Simulation summary

Task: estimate the ωB97M(2) with measured sublimation enthalpies result for the reaction MoO2F2(g) + 8/3 BH3(g) → Mo(s) + 2/3 BF3(g) + 2 BH2OH(g) + H2(g) (remark: the same calculation in ωB97M-V missed its lab check).
Answer: ΔH$_{r}$ at 298 K -5.89 eV